Computed values

lithium orthotitanate (Li4TiO4) (space group Cmcm, No. 63) was studied in GLLB-SC, where its calculated smallest direct gap equals 7.278 eV.